Simulation summary

CsRbAu2Te2Se4 (No. 5) by r²SCAN => shortest distance from Rb to its first shell of neighbours 3.526 Å, longest distance from Rb to its first shell of neighbours 4.001 Å